DFT results

Compound & Space group & Case & measured & Theory & Remark & Surface energy γ [J/m^2] \\
\hline
fcc indium metal & - & (001) surface, 12.0 Å film & In (I4/mmm): mean surface energy 0.63 J/m² (generally measured just below melting point) & PBEsol & doubtful: it includes the strain energy of another functional's geometry & 0.47 \\
In3GaTe2Se2 & C2 & (100) surface, 12.2 Å film & - & LDA & doubtful: it includes the strain energy of another functional's geometry & 0.19 \\
1T-rhodium ditelluride & P-3m1, No. 164 & (10-10) surface, 6.8 Å film & - & PBE & doubtful: it includes the strain energy of another functional's geometry & 0.57 \\
B2 CoFe & - & (110) surface, 4.0 Å film & - & PBE & doubtful: it includes the strain energy of another functional's geometry & 2.61 \\
Al₃PAsSb & Cm, No. 8 & (010) surface, 4.1 Å film & - & r2SCAN & doubtful: it includes the strain energy of another functional's geometry & 0.63 \\
TaW₂Mo₂ & Fmm2, No. 42 & (010) surface, 6.8 Å film & - & EAM (force field) & - & 2.29 \\
divanadium nitride & I4₁/amd, No. 141 & (110) surface, 4.2 Å film & - & WC & doubtful: it includes the strain energy of another functional's geometry & 3.09 \\
zinc-blende AlAs & F-43m & (110) surface, 22.3 Å film & - & LAK & doubtful: it includes the strain energy of another functional's geometry & 0.89 \\
ordered In₀.₂₅Ga₀.₇₅P & Cm, No. 8 & (010) surface, 9.8 Å film & - & MS2 & doubtful: it includes the strain energy of another functional's geometry & 0.80 \\
Si₃CSn₂ & Imm2, No. 44 & (010) surface, 11.8 Å film & - & PBE & doubtful: it includes the strain energy of another functional's geometry & 0.97 \\
Ir2P & Fm-3m & (111) surface, 16.1 Å film & - & LDA & doubtful: it includes the strain energy of another functional's geometry & 2.34 \\
AgInAsI & R3m, No. 160 & (11-20) surface, 6.5 Å film & - & LDA & - & 0.40 \\
NbW4 & R-3m & (0001) surface, 4.6 Å film & - & MACE-MPA-0 (machine-learned potential) & - & 3.72 \\
ordered Sc₀.₈Al₀.₂N & I4/mmm, No. 139 & (110) surface, 4.4 Å film & - & SevenNet-0 (machine-learned potential) & - & 0.98 \\
ordered Hf₀.₅Ti₀.₅O₂ & P2₁, No. 4 & (001) surface, 10.1 Å film & - & SevenNet-0 (machine-learned potential) & - & 2.23 \\
MnFe3 & Cmmm & (010) surface, 7.9 Å film & - & SevenNet-l3i5 (machine-learned potential) & - & 1.83 \\
AlCu & R-3m, No. 166 & (10-10) surface, 5.6 Å film & - & AM05 & doubtful: it includes the strain energy of another functional's geometry & 1.46 \\
La₂Au₂SnAs & P-6m2, No. 187 & (11-20) surface, 7.0 Å film & - & PBEsol & doubtful: it includes the strain energy of another functional's geometry & 1.12 \\
beta-trigermanium tetranitride & - & (0001) surface, 4.6 Å film & - & PET-MAD-S 1.6 (machine-learned potential) & - & 2.32 \\
C₂Si & P3m1, No. 156 & (11-20) surface, 7.4 Å film & - & PBE & - & 2.10 \\
PtPdSi₂ & Pmc2₁, No. 26 & (010) surface, 18.0 Å film & - & PBE & doubtful: it includes the strain energy of another functional's geometry & 1.97 \\
GaAlPSb & P3m1 & (11-20) surface, 8.2 Å film & - & PET-OMat-S (machine-learned potential) & - & 0.38 \\
TiWO₅ & Pmn2₁, No. 31 & (100) surface, 5.7 Å film & - & WC & doubtful: it includes the strain energy of another functional's geometry & 0.69 \\
scandium orthoaluminate & R3c, No. 161 & (11-20) surface, 7.6 Å film & - & PBEsol & - & 1.60 \\
bridgmanite (MgSiO3) & Pnma & (100) surface, 9.9 Å film & - & PBEsol & - & 1.58 \\
W2CoB2 & Immm & (100) surface, 6.3 Å film & - & PBEsol & - & 4.21 \\
tetragonal hafnium(II) hydride & - & (100) surface, 8.7 Å film & - & PBEsol & - & 2.16 \\
W₂MoSi₆ & C222, No. 21 & (001) surface, 13.1 Å film & - & PBE & doubtful: it includes the strain energy of another functional's geometry & 2.04 \\
NiCu₂ & Immm, No. 71 & (100) surface, 3.7 Å film & - & PBEsol & - & 2.18 \\
FeNiP₄ & P2/m, No. 10 & (110) surface, 10.0 Å film & - & LDA & doubtful: it includes the strain energy of another functional's geometry & 1.18 \\
NiAs-type zirconium monotelluride & - & (11-20) surface, 5.5 Å film & - & MACE-MPA-0 (machine-learned potential) & - & 0.82 \\
CdSiCTe & P3m1, No. 156 & (11-20) surface, 7.7 Å film & - & PBEsol & - & 0.37 \\